Zr-Ti-Au-Ag compound ZrTi7Au2Ag2 (space group I4mm, no. 107), +0.75% biaxial strain parallel to (001) | BEEF-vdW | calculated bandgap energy: 0.00 eV
ruthenium cobalt nickel silicide Ru3CoNiSi5 (space group P4mm, no. 99), at 8 GPa | HSEsol | calculated bandgap energy: 0.00 eV
Cs-Pt-Bi compound Cs2PtBi2 (space group Cmcm, no. 63) | r2SCANh | calculated bandgap energy: 1.14 eV
Ba2SrFe3O9 (space group P-3m1) | PBEsol | calculated bandgap energy: 0.00 eV
Co-Pt-Ni-Al compound Co4PtNiAl2 (space group Cmmm, no. 65) | PBEsol | calculated bandgap energy: 0.00 eV
Ge2Mg3ZnO6 (space group P4mm) | LDA | calculated bandgap energy: 0.40 eV
rubidium potassium sodium antimonide RbKNaSb (space group P63mc, no. 186) | rSCAN | calculated bandgap energy: 0.67 eV
CS2 (space group Cmce, no. 64), at 1 GPa | DD-r2SCANH | calculated bandgap energy: 5.04 eV